DFT results

1. SrCaAsI (Pmm2, no. 25): r2SCAN me* 0.31 m0
2. Ti₂CuAl (P4/mmm, no. 123): PBEsol volume per atom 14.7 Å³/atom